Calculated properties

Crystal & Symmetry & Method & Result \\
\hline
Li2Cr3WO8 & Cc & r²SCAN+U & electrons per atom (filled shells, Cr 3d) 4.1; band centre from the valence band top (filled shells, Cr 3d) -2.93 eV; electrons per atom (filled shells, W 5d) 3.2; band centre from the valence band top (filled shells, W 5d) -5.24 eV; electrons per atom (filled shells, O 2p) 5.0; band centre from the valence band top (filled shells, O 2p) -4.43 eV \\
RbTl2AuO2 & Pnnm & r²SCAN+rVV10 & electrons per atom (filled shells, Au 5d) 9.4; band centre from the valence band top (filled shells, Au 5d) -2.81 eV; electrons per atom (filled shells, O 2p) 5.0; band centre from the valence band top (filled shells, O 2p) -2.60 eV \\
MgMn$_{2}$FeC & #123 & r²SCAN & electrons per atom (filled shells, Mn 3d) 5.7; band centre from the Fermi level (filled shells, Mn 3d) -2.69 eV; electrons per atom (filled shells, Fe 3d) 6.7; band centre from the Fermi level (filled shells, Fe 3d) -2.53 eV; electrons per atom (filled shells, C 2p) 3.7; band centre from the Fermi level (filled shells, C 2p) -4.71 eV \\
Hf$_{6}$CuC$_{4}$ & #63 & r²SCAN & electrons per atom (filled shells, Hf 5d) 2.9; electrons per atom (filled shells, Cu 3d) 9.6; band centre from the Fermi level (filled shells, Cu 3d) -3.71 eV; electrons per atom (filled shells, C 2p) 3.4; band centre from the Fermi level (filled shells, C 2p) -3.11 eV \\
V12RhSn3 & Pmmm & r²SCAN & electrons per atom (filled shells, V 3d) 4.0; band centre from the Fermi level (filled shells, V 3d) -1.55 eV; electrons per atom (filled shells, Rh 4d) 8.2; band centre from the Fermi level (filled shells, Rh 4d) -3.49 eV; electrons per atom (filled shells, Sn 5s) 1.3; band centre from the Fermi level (filled shells, Sn 5s) -8.67 eV \\
MnRhAs2 & Pmn21 & r²SCAN & electrons per atom (filled shells, Mn 3d) 5.6; band centre from the Fermi level (filled shells, Mn 3d) -3.33 eV; electrons per atom (filled shells, Rh 4d) 8.3; band centre from the Fermi level (filled shells, Rh 4d) -3.13 eV; electrons per atom (filled shells, As 4s) 1.7; band centre from the Fermi level (filled shells, As 4s) -11.79 eV \\
Ag7Zn4Al & C2/m & r²SCAN & electrons per atom (filled shells, Ag 4d) 9.8; band centre from the Fermi level (filled shells, Ag 4d) -5.35 eV; electrons per atom (filled shells, Zn 3d) 10; band centre from the Fermi level (filled shells, Zn 3d) -7.82 eV; electrons per atom (filled shells, Al 3p) 3.0; band centre from the Fermi level (filled shells, Al 3p) -3.64 eV \\
Mg7Ni2Cu2 & C2/m & r²SCAN & electrons per atom (filled shells, Ni 3d) 9.1; band centre from the Fermi level (filled shells, Ni 3d) -1.37 eV; electrons per atom (filled shells, Cu 3d) 9.8; band centre from the Fermi level (filled shells, Cu 3d) -3.21 eV \\
ScPt$_{2}$Cu & #123 & r²SCAN & electrons per atom (filled shells, Sc 3d) 1.9; band centre from the Fermi level (filled shells, Sc 3d) -3.75 eV; electrons per atom (filled shells, Pt 5d) 9.0; band centre from the Fermi level (filled shells, Pt 5d) -3.96 eV; electrons per atom (filled shells, Cu 3d) 9.7; band centre from the Fermi level (filled shells, Cu 3d) -3.22 eV \\
YNbON$_{2}$ & #1 & r²SCAN & electrons per atom (filled shells, N 2p) 4.1; band centre from the valence band top (filled shells, N 2p) -2.23 eV \\
Rb4K2Fe2O5 & C2/m & r²SCAN+U & electrons per atom (filled shells, Rb 4p) 5.9; band centre from the valence band top (filled shells, Rb 4p) -11.28 eV; electrons per atom (filled shells, K 3p) 5.9; band centre from the valence band top (filled shells, K 3p) -13.36 eV; electrons per atom (filled shells, Fe 3d) 6.1; band centre from the valence band top (filled shells, Fe 3d) -3.11 eV \\
Au$_{3}$In$_{2}$Ga & #63 & r²SCAN & electrons per atom (filled shells, Au 5d) 9.6; band centre from the Fermi level (filled shells, Au 5d) -5.08 eV; electrons per atom (filled shells, In 5s) 1.3; band centre from the Fermi level (filled shells, In 5s) -5.39 eV; electrons per atom (filled shells, In 5p) 2.0; band centre from the Fermi level (filled shells, In 5p) -3.61 eV \\
EuY$_{3}$V$_{4}$O$_{16}$ & #21 & r²SCAN & electrons per atom (filled shells, V 3d) 2.9; band centre from the valence band top (filled shells, V 3d) -3.14 eV; electrons per atom (filled shells, O 2p) 4.8; band centre from the valence band top (filled shells, O 2p) -2.07 eV \\
CaAgAuIn & #216 & r²SCAN & electrons per atom (filled shells, Ag 4d) 9.9; band centre from the Fermi level (filled shells, Ag 4d) -5.12 eV; electrons per atom (filled shells, Au 5d) 9.7; band centre from the Fermi level (filled shells, Au 5d) -4.63 eV; electrons per atom (filled shells, In 5s) 1.5; band centre from the Fermi level (filled shells, In 5s) -5.59 eV \\
C4H8Cl2O & C2/c & r²SCAN+rVV10 & electrons per atom (filled shells, Cl 3p) 5.1; band centre from the valence band top (filled shells, Cl 3p) -2.56 eV \\
La3Ir4Zn4 & Immm & r²SCAN & electrons per atom (filled shells, Zn 3d) 9.9; band centre from the Fermi level (filled shells, Zn 3d) -7.20 eV \\
TlYBeF$_{6}$ & #11 & r²SCAN & electrons per atom (filled shells, Tl 6s) 1.8; band centre from the valence band top (filled shells, Tl 6s) -1.28 eV; electrons per atom (filled shells, Tl 6p) 0.3; band centre from the valence band top (filled shells, Tl 6p) -2.87 eV; electrons per atom (filled shells, Y 4d) 0.9; band centre from the valence band top (filled shells, Y 4d) -3.54 eV \\
C10H16Cl4CoN6O2 & C2/c & r²SCAN+rVV10 & electrons per atom (filled shells, Co 3d) 7.3; band centre from the valence band top (filled shells, Co 3d) -2.12 eV; electrons per atom (filled shells, C 2p) 2.4; band centre from the valence band top (filled shells, C 2p) -6.54 eV; electrons per atom (filled shells, O 2p) 4.6; band centre from the valence band top (filled shells, O 2p) -4.43 eV \\
RbIn$_{2}$AcCl$_{6}$ & #146 & r²SCAN+rVV10 & electrons per atom (filled shells, Ac 5f) 0.4; band centre from the valence band top (filled shells, Ac 5f) -2.51 eV; electrons per atom (filled shells, Cl 3p) 5.5; band centre from the valence band top (filled shells, Cl 3p) -2.49 eV \\
Sr$_{3}$Fe$_{3}$TaSi$_{2}$O$_{14}$ & #150 & r²SCAN+U & electrons per atom (filled shells, Fe 3d) 5.7; band centre from the valence band top (filled shells, Fe 3d) -5.18 eV; electrons per atom (filled shells, Ta 5d) 2.3; band centre from the valence band top (filled shells, Ta 5d) -3.63 eV; electrons per atom (filled shells, Si 3p) 0.9; band centre from the valence band top (filled shells, Si 3p) -3.81 eV \\
TiMo$_{2}$AlC$_{2}$ MAX phase & - & r²SCAN & electrons per atom (filled shells, C 2p) 3.2; band centre from the Fermi level (filled shells, C 2p) -4.60 eV \\
Fr2NaInBr6 & Fm-3m & r²SCAN+rVV10 & electrons per atom (filled shells, In 5s) 0.9; band centre from the valence band top (filled shells, In 5s) -5.69 eV; electrons per atom (filled shells, In 5p) 1.5; electrons per atom (filled shells, Br 4p) 5.6; band centre from the valence band top (filled shells, Br 4p) -1.09 eV \\
YZnB$_{5}$O$_{10}$ & #14 & r²SCAN & electrons per atom (filled shells, O 2p) 4.9; band centre from the valence band top (filled shells, O 2p) -3.11 eV \\
CoIn$_{2}$NpO$_{8}$ & #12 & r²SCAN+U & electrons per atom (filled shells, Np 6d) 1.7; band centre from the valence band top (filled shells, Np 6d) -4.26 eV; electrons per atom (filled shells, Np 5f) 3.5; band centre from the valence band top (filled shells, Np 5f) -2.74 eV; electrons per atom (filled shells, O 2p) 4.7; band centre from the valence band top (filled shells, O 2p) -2.73 eV \\
C36 Laves phase MgNi$_{2}$ & - & r²SCAN & electrons per atom (filled shells, Ni 3d) 9.0; band centre from the Fermi level (filled shells, Ni 3d) -1.93 eV \\
NaH$_{5}$P$_{2}$O$_{6}$ & #9 & r²SCAN & electrons per atom (filled shells, H 1s) 0.6; band centre from the valence band top (filled shells, H 1s) -5.15 eV; electrons per atom (filled shells, P 3p) 1.5; band centre from the valence band top (filled shells, P 3p) -5.11 eV; electrons per atom (filled shells, O 2p) 5.0; band centre from the valence band top (filled shells, O 2p) -2.72 eV \\
Cu$_{2}$Ga$_{3}$ & #15 & r²SCAN & electrons per atom (filled shells, Cu 3d) 9.7; band centre from the Fermi level (filled shells, Cu 3d) -4.03 eV; electrons per atom (filled shells, Ga 4s) 1.2; band centre from the Fermi level (filled shells, Ga 4s) -6.84 eV; electrons per atom (filled shells, Ga 4p) 2.3; band centre from the Fermi level (filled shells, Ga 4p) -4.27 eV \\
Sc$_{3}$AgAu & #63 & r²SCAN & electrons per atom (filled shells, Sc 3d) 1.9; band centre from the Fermi level (filled shells, Sc 3d) -1.57 eV; electrons per atom (filled shells, Ag 4d) 9.7; band centre from the Fermi level (filled shells, Ag 4d) -5.38 eV; electrons per atom (filled shells, Au 5d) 9.6; band centre from the Fermi level (filled shells, Au 5d) -5.15 eV \\
La$_{2}$ScRh$_{4}$As$_{3}$ & #115 & r²SCAN & electrons per atom (filled shells, La 5d) 2.1; band centre from the Fermi level (filled shells, La 5d) -2.78 eV; electrons per atom (filled shells, La 4f) 0.2; band centre from the Fermi level (filled shells, La 4f) -1.95 eV; electrons per atom (filled shells, Sc 3d) 1.8; band centre from the Fermi level (filled shells, Sc 3d) -2.54 eV \\
Sn$_{3}$As & #25 & r²SCAN+rVV10 & electrons per atom (filled shells, Sn 5s) 1.5; band centre from the Fermi level (filled shells, Sn 5s) -6.94 eV; electrons per atom (filled shells, Sn 5p) 2.4; band centre from the Fermi level (filled shells, Sn 5p) -3.31 eV; electrons per atom (filled shells, As 4s) 1.7; band centre from the Fermi level (filled shells, As 4s) -10.45 eV \\
Bi$_{2}$CoMnO$_{6}$ & #15 & r²SCAN+U & electrons per atom (filled shells, Bi 6s) 1.8; band centre from the valence band top (filled shells, Bi 6s) -8.48 eV; electrons per atom (filled shells, Bi 6p) 1.3; band centre from the valence band top (filled shells, Bi 6p) -3.85 eV; electrons per atom (filled shells, Co 3d) 7.1; band centre from the valence band top (filled shells, Co 3d) -2.78 eV \\
LaZn3Sb3 & P63/mmc & r²SCAN+rVV10 & electrons per atom (filled shells, La 5d) 2.1; electrons per atom (filled shells, La 4f) 0.2; band centre from the valence band top (filled shells, La 4f) -1.77 eV; electrons per atom (filled shells, Zn 3d) 10; band centre from the valence band top (filled shells, Zn 3d) -7.69 eV; electrons per atom (filled shells, Sb 5s) 1.7 \\